DFT results

tetragonal MgCrNi6 intermetallic (P4/mmm) by r²SCAN + spin-orbit coupling -> magnetic anisotropy constant -0.14 MJ/m³, magnetic anisotropy energy -0.038 meV per magnetic atom
tetragonal F2O3Sr2Ti (P4/nmm), Nb-on-Ti substitution (Nb_Ti), in the growth that favours it most by r²SCAN with HSE06 band edges (remark: further charges may be stable) -> formation energy with Fermi level in mid gap -0.94 eV
monoclinic GaAlSe3 (gallium aluminum selenide) (Cc) by r²SCAN+rVV10 -> rms displacement along one axis at 0 K (Ga) 0.045 Å, rms displacement along one axis at 0 K (Al) 0.053 Å, rms displacement along one axis at 0 K (Se) 0.044 Å
chalcopyrite-ordered As2GaIn by r²SCAN+rVV10 and r²SCAN -> hole polaron mass 0.41 m_e
IrVSe4 (Cm), 193Ir Mössbauer spectrum by r²SCAN+rVV10 -> quadrupole splitting (Ir) 1.53 mm/s, field gradient Vzz (Ir) 9.77 ×10²¹ V/m², field gradient's asymmetry (Ir) 0.32
monoclinic RhAu2Zn6 intermetallic (C2/m) by r²SCAN -> field gradient Vzz (Au) -8.98 ×10²¹ V/m², field gradient's asymmetry (Au) 0.25, quadrupole coupling size (Au) 119 MHz, highest NQR line (Au) 60.0 MHz
monoclinic Sr5P2 (strontium phosphide) (C2/c) by r²SCAN+rVV10 -> energy above hull 64 meV/atom, cohesive energy 3.26 eV/atom, states at Fermi level 0.011 per eV per atom, unenhanced Sommerfeld coefficient 0.21 mJ/(mol K²)
orthorhombic lanthanum dititanate (La2Ti2O7) (Cmc21) by r²SCAN -> electron polaron mass 6.0 m_e
LiAgHgI4 (I-4) by r²SCAN+rVV10 -> field gradient Vzz (Ag) 0.32 ×10²¹ V/m², field gradient Vzz (Hg) -0.44 ×10²¹ V/m², field gradient's asymmetry (Hg) 0.00, quadrupole coupling size (Hg) 4.07 MHz
tetragonal KAuIn3 intermetallic (I4mm) by r²SCAN -> quadrupole coupling size (Au) 75.2 MHz, highest NQR line (Au) 37.6 MHz
BaPtAgSb2 (P4/nmm) by r²SCAN+rVV10 -> field gradient Vzz (Pt) -9.56 ×10²¹ V/m², field gradient's asymmetry (Pt) 0.00
monoclinic Ni3Rh4Ir intermetallic (C2/m) by r²SCAN + spin-orbit coupling -> magnetic anisotropy constant 0.41 MJ/m³, magnetic anisotropy energy 0.052 meV per magnetic atom, magnetic anisotropy field 1.8 T, magnetic hardness parameter 1.28, bound on the energy product 62 kJ/m³
LaAs2 (P21/c), Ge on As's site, site 4e at 0.28 0.62 0.45 by DD-RSH-CAM -> transition level above valence band (0/-1) 0.07 eV, transition level below conduction band (0/-1) 0.18 eV
rhombohedral Li7NbO6 (lithium niobium oxide) (R3) by r²SCAN -> rms displacement along one axis at 298 K (Li) 0.107 Å, rms displacement along one axis at 298 K (Nb) 0.062 Å, rms displacement along one axis at 298 K (O) 0.080 Å
tetragonal Mn2Ni9Sn intermetallic (P4/mmm) by r²SCAN + spin-orbit coupling -> orbital moments (spins along c, Mn) 0.014 μB, orbital moments (spins along a, Mn) 0.014 μB
monoclinic Li3NpPu2Te6 (lithium neptunium plutonium telluride) (C2/m) by r²SCAN+rVV10 -> energy above hull 7 meV/atom